DFT results

LiCaN in No. 62 by r²SCAN -> high-frequency dielectric constant ε_∞ (r2SCAN) 5.28